Calculated properties

crystal, symmetry, case, method, remark, calculated band gap [eV], expt.
HfSi4C5, R3m, lattice fixed to that of TiSi4C5, PBE, -, 1.17, -
ScGaO3, C2/m, -, PBE, -, 3.85, -
Au3AsSe4, I-42m, -, LDA, -, 0.00, -
MoS2 (molybdenum disulfide), -, "sheet, uniaxially strained by +3% along a shortest lattice vector, transverse dimensions unchanged", HSE06, -, 1.80, -
BaPbZr2O6, P4/mmm, -, revPBE, -, 3.19, -
10H-silicon carbide, P3m1, uniaxially strained by -3.6% along [0001], optB88-vdW, -, 1.88, "unstrained SiC (2H, P63mc): band gap = 3.33 eV (indirect, exciton gap)"
CuSn3O4, P4mm, "biaxial ε_∥ = -1.6%, (001) plane", PBEsol+D3(BJ), -, 0.00, -
Mg2SnBr6, -, "sheet, +1.5% biaxial strain in its plane", PBEsol, -, 2.87, -
ZnCdGa4O8, F-43m, -, HSE06@PBE, -, 3.60, -
BiSb6, C2/m, -, PBEsol, -, 0.00, -
AlGaPAs, Pm, -, PBE, -, 1.31, -
rhodochrosite (manganese carbonate), -, -, PBE0, not the ground state, 5.64, -